* Ni2PdSb4 in C2/m: DFT-PBE mean density of states in a window of roughly ±0.2 eV centred on E_F 0.519 states/eV per atom
* VMnO₄, (100) film, about 10 Å thick ({110} on the underlying tetragonal axes): DFT-PBE mean density of states in a window of roughly ±0.2 eV centred on E_F 0.211 states/eV per atom, spin polarization P close to the Fermi level 72.78 %, largest atomic spin magnetic moment 3.560 μB
* PtSeTe in P3m1, (11-20) surface, 7.9 Å film: DFT-PBE mean density of states in a window of roughly ±0.2 eV centred on E_F 0.678 states/eV per atom
* CsCl-type MgRh in Pm-3m, (110) surface, 6.6 Å film: DFT (LDA) mean density of states in a window of roughly ±0.2 eV centred on E_F 0.978 states/eV per atom
* (112̄0) TaYBe₂Si₂ surface in P3̄m1, 3.7 Å film: DFT-PBEsol mean density of states in a window of roughly ±0.2 eV centred on E_F 0.809 states/eV per atom
* Nb2AsP in Imm2, (010) surface, 8.6 Å film: PW91 mean density of states in a window of roughly ±0.2 eV centred on E_F 0.742 states/eV per atom
* Ba2YNbO6, (110) film, about 9 Å thick, with Se for the outermost O: DFT (r2SCAN) (remark: doubtful) mean density of states in a window of roughly ±0.2 eV centred on E_F 0.378 states/eV per atom
* Mo₂Ta₂AsP₃ in Cm: rev-vdW-DF2 mean density of states in a window of roughly ±0.2 eV centred on E_F 0.310 states/eV per atom
* (101̄0) MoVO₂ surface in P3̄m1, 7.1 Å film: DFT-PBE (remark: doubtful: the cells may differ in a second way, such as a distortion that only some of them made, so their differences needn't come from the stated change) mean density of states in a window of roughly ±0.2 eV centred on E_F 0.651 states/eV per atom
* (101̄0) Pb₂AlCo₂ surface in P3̄m1, 10.4 Å film: DFT (LDA) mean density of states in a window of roughly ±0.2 eV centred on E_F 0.957 states/eV per atom
* (110) TiHfN₂ surface in P4/mmm, 8.8 Å film: DFT-PBE mean density of states in a window of roughly ±0.2 eV centred on E_F 0.513 states/eV per atom
* (010) NbTiB₂ surface in Amm2, 9.9 Å film: DFT (LDA) mean density of states in a window of roughly ±0.2 eV centred on E_F 0.647 states/eV per atom